Computed values

Compound  Symmetry  Functional  Mean-field TC from exchange constants fitted to the energies of magnetic configurations [K]
Cr₅CsSe₈  C2/m, monoclinic  r2SCAN fit to orders, mean field  309
KO₈S₂V  R3̄, rhombohedral  r2SCAN+U fit to orders, mean field  4